Computed values

Calculations on Ge5STe4 [I4/mmm] with PET-OMAD-S (machine-learned potential) yield a G_H of 22.58 GPa, a modulus of elasticity (Hill average) of 59.27 GPa, an elastic constant C11 of 93.72 GPa, an elastic constant C12 of 58.26 GPa, an elastic constant C13 of 6.95 GPa and an elastic constant C33 of 142.6 GPa.
Calculations on GaAlPBi [Pmm2] with PET-OMat-S (machine-learned potential) yield a G_H of 30.74 GPa, a modulus of elasticity (Hill average) of 77.20 GPa, a Poisson's ratio (Hill) of 0.256, a polycrystalline longitudinal sound velocity of 4.222 km/s, a transverse elastic wave velocity in the polycrystal of 2.420 km/s and a θ_D^el of 268.0 K.
Calculations on Cu₂AgPt [Pmm2] with EAM (force field) yield a G_H of 34.24 GPa, a modulus of elasticity (Hill average) of 93.87 GPa, a Poisson's ratio (Hill) of 0.371, a polycrystalline longitudinal sound velocity of 3.562 km/s, a transverse elastic wave velocity in the polycrystal of 1.615 km/s and a θ_D^el of 227.1 K.
With PET-MAD-S 1.6 (machine-learned potential), we obtain for ordered CdS₀.₂₅Se₀.₅Te₀.₂₅ [P3m1] a G_H of 15.39 GPa, a modulus of elasticity (Hill average) of 41.61 GPa, an elastic constant C11 of 68.42 GPa, an elastic constant C12 of 37.81 GPa, an elastic constant C13 of 33.44 GPa and an elastic constant C33 of 75.87 GPa.
With LDA, we obtain for rubidium germanium bromide [Pm-3m] (at 2 GPa) (remark: doubtful) a G_H of 17.92 GPa, a modulus of elasticity (Hill average) of 46.62 GPa, an elastic constant C11 of 88.96 GPa, an elastic constant C12 of 14.06 GPa, an elastic constant C44 of 10.39 GPa and a Poisson's ratio (Hill) of 0.301.
Calculations on FeNi3Si4 [R3] with SevenNet-l3i5 (machine-learned potential) yield a G_H of 40.42 GPa, a modulus of elasticity (Hill average) of 114.0 GPa, an elastic constant C11 of 249.6 GPa, an elastic constant C12 of 181.5 GPa, an elastic constant C13 of 191.4 GPa and an elastic constant C33 of 271.2 GPa.
Calculations on germanium(IV) nitride [P31c] with PBEsol yield a G_H of 90.27 GPa, a modulus of elasticity (Hill average) of 230.9 GPa, an elastic constant C11 of 298.3 GPa, an elastic constant C12 of 118.0 GPa and an elastic constant C13 of 103.4 GPa. As measured, Ge3N4 (γ, spinel, Fd-3m) has a shear modulus of 141 GPa (nanoindentation).
Calculations on Th₂SbO₂I [P4mm] with PBEsol yield a G_H of 54.71 GPa, a modulus of elasticity (Hill average) of 132.8 GPa, an elastic constant C11 of 156.9 GPa, an elastic constant C12 of 60.59 GPa, an elastic constant C13 of 51.18 GPa and an elastic constant C33 of 88.08 GPa.